First-principles data

Crystal & Case & Theory & Remark & Total-energy difference (strained minus stress-free cell) [meV per formula unit] & avg. in-plane stress (tensile +, compressive −) [GPa] \\
\hline
rutile cell of 8 TiO2 formula units with 2 Ti replaced with Y and 1 O atom removed & pseudomorphic (110) film on RuO2, lowest-energy arrangement identified, monoclinic Cm & DFT-PBEsol & not checked against measurements; the rutile cell may be better seen as another phase, as it has trigonal-prismatic sites; the rutile cell is partly reconstructed; for one orientation of the dopants & 66.5 & -2.2 \\